Calculated properties

Compound & System & Functional & Isotropic hyperfine interaction with the oxygen-17 nucleus [MHz] & Uniaxial hyperfine constant b of the oxygen-17 nucleus (A∥ = a + 2b) [MHz] & C$_Q$(¹⁷O) [MHz] & Asymmetry parameter η & Spin density integrated over the atom's Voronoi cell [electrons] & s-orbital spin population in the atom's PAW sphere [electrons] \\
\hline
anatase titania & N$_{O}$-Mg$_{Ti}$ pair, charge 0, spin 1/2, about Cs symmetry, nucleus: O with 3 Ti at 1.91 to 1.99 Å, 2.69 Å from the atom with the most spin, mean of 2 alike & HSE06 & -4.85 & -2.80 & -1.06 & 0.82 & 0.016 & 0.001 \\